Computed values

Crystal  Space group  Case  Theory  Remark  Result
aqueous conversion of [Bi(NH3)3(H2O)3]³⁺ (roughly octahedral, singlet) to [Bi(NH3)3(H2O)5]³⁺ (dodecahedral, singlet)  -  balanced by liquid water  LC-ωPBE-D3(BJ)/SMD//B3LYP-D4 with no outer waters  not checked against measurements  standard Gibbs energy change at 25 °C 14.2 kJ/mol
a-InGaZnO4 (low density, 5.53 g/cc)  -  O atom (bonded to 3 In and 1 Ga; 3.15 Å from the defect) at interstitial H (charge -1; as a hydroxyl; nearest metals Ga at 2.4 Å, In at 2.8 Å, In at 2.8 Å, Ga at 2.9 Å and Zn at 2.9 Å)  r2SCAN  not checked against measurements; a learned potential made the glass; it may ionize in a larger cell; metals trap two of the electrons, and in HSE06 such forms are almost never as stable as charge +1; includes a lasting rearrangement of the glass; without the cell's charged background, about 0.2 eV higher per unit of positive charge; with the core hole its sign may differ  initial-state O 1s binding-energy shift (relative to its element's mean in the defect-free film) -0.07 eV; initial-state O 1s binding-energy shift (relative to the same atom without the defect) 0.10 eV
CoSi  P213, no. 198  cobalt vacancy  r2SCAN  -  relaxation volume (128-site supercell) -2.5 Å³
SrPd2Bi2  P21/m, no. 11  r2SCAN structure, axes b < a < c  PBEsol + Boltzmann transport with a constant mean free path  the same calculation in r2SCAN missed its lab check; without dispersion, so weakly bound layers or chains may lie too far apart; so anisotropic that a polycrystal's value can lie far from the mean  apparent carrier density from the size of the mean Hall coefficient at 295 K 3.23 ×10²² cm⁻³; Hall mobility at 295 K per nm of mean free path 1.01 cm²/(V s)
GaAs(110) (clean surface)  -  Cl atom (bonded to Ga of the surface) of the adsorbed product of the step HfCl4 → HfCl3* + Cl*, coverage 0.74 per nm²  HSE06 ΔSCF on r2SCAN+rVV10 geometries  not checked against measurements; the product may have lower forms  core-level Cl 2p3/2 binding-energy shift (relative to Cl bonded to Hf in gaseous HfCl4) -3.33 eV
the gas-phase dissociative ionization e⁻ + OsOF → OsF⁺ + O + 2 e⁻  -  -  r2SCAN-D4//ωB97X-D3(BJ)  not checked against measurements  thermochemical threshold energy at 0 K 14.92 eV
interstitial O atom in the vicinity of the a-SiO2/a-InGaZnO4 interface  -  2.9 Å into the amorphous InGaZnO4 from interface 2, bonded to 2 O + 1 Zn at charge +2, bonded to 1 In + 1 Si + 2 Zn at charge -2  r2SCAN  one site in one model; includes a wider rearrangement of the stack; not converged with the cell's size; an unsure charge correction; its depth differs with its charge; the same calculation in HSE06 missed its lab check  effective correlation energy U (charge -1) -0.44 eV
HfZrO4  Pc  vacancy of O, polar orthorhombic phase, Hf and Zr in alternate (001) planes, charge +2, on the O site with 2 Hf at 2.04 to 2.14 Å and 1 Zr at 2.17 Å  r2SCAN  -  Bader charge of O (one atom 3.4 Å from the defect's centre) -1.33 e; Bader charge of O (mean over 3 atoms 4.3 Å from the defect's centre) -1.32 e; Bader charge of Zr (one atom 4.3 Å from the defect's centre) 2.68 e
dissociation step H2(a) → 2 H(a) over Ru(10-15) with an adlayer of 5.9 C2H5 per nm²  -  1.35 nm² cell  rev-vdW-DF2  this method missed its lab check on clean surfaces' barriers; the layer rearranges into a lower form than its reference; the barrier may be too high, as the path starts above the reactants' lowest state; counts from the reactant's rearranged layer; the top may be too high, as its layer is in a higher form than the reactant's; the search may have missed a lower arrangement of the layer  reverse activation barrier from the separately adsorbed products 1.53 eV
the gas-phase ligand exchange TiCpCl3 + Al(CH3)3 → Ti(CH3)CpCl2 + Al(CH3)2Cl  -  -  ωB97M-V//ωB97X-D3(BJ)  -  Eckart tunneling factor at the highest transition state (100 °C) 0.99; Eckart tunneling factor at the highest transition state (200 °C) 0.99; Eckart tunneling factor at the highest transition state (300 °C) 0.99; Eckart tunneling factor at the highest transition state (400 °C) 0.99
AlCl3 on the Al/Ni-terminated (110) surface of NiAl  -  -  rev-vdW-DF2  -  zero-point energy change on adsorption 0.01 eV; net Bader charge on the adsorbate -0.29 e; work function change on adsorption (one adsorbate per 0.94 nm²) 0.61 eV; highest harmonic wavenumber of the adsorbate 493 cm-1
ZrO2  Pca21, no. 29  boron substituting for zirconium, with the pure elements as reservoirs  rev-vdW-DF2 with HSE06 band edges  not checked against measurements  formation energy with Fermi level in mid gap 5.23 eV; most stable charge with Fermi level in mid gap -1 e